DFT results

According to DFT-r2SCAN, an O atom (bonded to 3 In and 1 Ga; 2.79 Å from the defect) at an O vacancy with one H 2.8 Å away (charge -1; as H on metal; the missing O was bonded to 2 In and 2 Ga; the metals nearest to the vacant site are In at 1.8 Å, Ga at 1.9 Å, In at 2.2 Å, Ga at 2.5 Å and Ga at 3.6 Å) in a-In-Ga-O (cation ratio In:Ga = 2:1) (remark: such values missed their lab check; a learned potential made the glass; metals trap two of the electrons, and in HSE06 such forms are almost never as stable as charge +1; includes a lasting rearrangement of the glass) has a ¹⁷O quadrupole coupling constant (C_Q) of -2.66 MHz and an EFG tensor asymmetry of 0.65. According to DD-r2SCAN, the Zr_Si-S_O associate in α-quartz silicon dioxide (net spin moment: 1 μB for charge +1, 0 μB for charge 0) (remark: it has rearranged away from the named sites; one vibration describes it poorly; such values missed their lab check) has a Huang–Rhys factor for lattice relaxation after the charge-state change 0 → +1, evaluated in charge state +1 of 66, an effective phonon energy ħΩ in charge state +1, along the +1/0 configuration coordinate of 21 meV, a Huang–Rhys factor for lattice relaxation after the charge-state change +1 → 0, evaluated in charge state 0 of 72, an effective phonon energy ħΩ in charge state 0, along the +1/0 configuration coordinate of 18 meV, an emission FWHM at 0 K for electron capture in charge state +1 of 0.52 eV and a photoluminescence linewidth at 0 K for recombination of a valence-band hole with the defect in charge state 0 of 0.52 eV. At the DFT-r2SCAN level, interstitial H next to interstitial O in cubic Y2O3 (Ia-3) (charge +1, C1 symmetry, atom: the defect's O, with 1 O and 3 Y as neighbours) (remark: the structure may be metastable in r2SCAN) shows a single-atom spring constant k_max along the stiffest direction with all other atoms clamped of 25.7 eV/Å², a second-largest eigenvalue of the single-atom Hessian (all other atoms frozen) of 15.9 eV/Å² and a self-force constant along the softest principal axis with the rest of the lattice frozen of 5.70 eV/Å². According to optB88-vdW//rev-vdW-DF2, the reaction MoH2(EtCp)2* + O* → MoH2(cyclo[C(CHCH3)CHCHCHCH])(EtCp)* + OH* on Mo(110) precovered with 9.1 O per nm² (surface cell area 1.75 nm²) (remark: the same calculation in rev-vdW-DF2 missed its lab check on clean surfaces' barriers; the clean surface's cell may differ in width) has a transition-state destabilization relative to the clean surface, both energies referenced to the gas (positive = less stable) of 1.61 eV. At the r2SCAN+rVV10 on rescaled rev-vdW-DF2 geometries level, a single Zr dopant replacing a host atom 4.6 Å under the Ta(110) surface (remark: the same calculation in rev-vdW-DF2 missed its lab check on pure metals) shows a substitutional energy of Zr at the Ta site (μ_Zr and μ_Ta from the pure solids) of 0.56 eV. At the rev-vdW-DF2 level, solid Y(C5H4SiMe3)3 (C5H4SiMe3 has SMILES C[Si](C)(C)c1cc[cH-]c1) (molecular crystal, space group Pbca, 8 formula units per primitive cell) (remark: this method missed its lab check on differences between like compounds; this functional's sublimation energies depend on the pseudopotentials) shows a sublimation energy excluding zero-point and thermal contributions of 156.6 kJ/mol, a sublimation enthalpy at 298 K, estimated as the static lattice energy magnitude minus 2RT of 151.7 kJ/mol, an E_coh (relative to isolated molecules at the in-crystal geometry) of 165.1 kJ/mol and an energy change on relaxing an isolated molecule from its crystal geometry of -8.5 kJ/mol. At the r2SCAN on r2SCAN+rVV10 geometries level, a free-standing (011) film of 8 cation layers cut from antipolar orthorhombic (Pbca) Hf0.5Zr0.5O2 (indexed on a 10.0 × 5.2 × 5.1 Å cell, Hf and Zr in alternate planes, with 3 H2O taken up on each face per 73 Å² cell) (remark: not checked against measurements; sensitive to the arrangement of H) shows an absolute vacuum-level difference between the two surfaces of 0.12 eV. At the DD-PBE0 on HSE06 geometries level, the Si_Hf-Si_Hf associate in baddeleyite-type hafnia (charge -1, spin 1/2, about C1 symmetry, nucleus: Hf with 7 O at 2.04 to 2.23 Å, 3.46 Å from the atom with the most spin) (remark: this charge is never the stable one; the isotropic part lacks core polarization) shows an isotropic hyperfine coupling constant of ¹⁷⁷Hf of 11.7 MHz and a ¹⁷⁷Hf anisotropic hyperfine parameter b (A∥ = a + 2b) of 0.86 MHz.